DFT results

a-Al$_{2}$O$_{3}$–crystalline W$_{3}$MoC$_{4}$ interface, with 4.5 O/nm² at the interface | r²SCAN (remark: a learned potential made the glass) | work function of the parted electrode: 6.084 eV
a-ZrO$_{2}$–crystalline Mo$_{3}$TiN$_{4}$ interface, with 2 O/nm² at the interface | r²SCAN (remark: a learned potential made the glass) | work function of the parted electrode: 4.821 eV | unrelaxed work of separation: 3.477 J/m²